DFT results

- α-cristobalite SiO2(101) with 4.9 single silanols per nm², band of the bend of OH bonded to Si (one mode per cell) at the reacting site after the step La-O-H* + Hf(NMe2)4 → La-O-Hf(NMe2)3* + HNMe2 (earlier: LaCp3 binds at O-H and loses Cp as CpH, then H2O replaces the grafted group's Cp with OH, releasing CpH (twice)), 1.6 nm² cell: rev-vdW-DF2 (remark: such values missed their lab check in r2SCAN+rVV10; other bonds also changed, which the equation doesn't show; the product may have lower forms) ν̃_harm 978 cm-1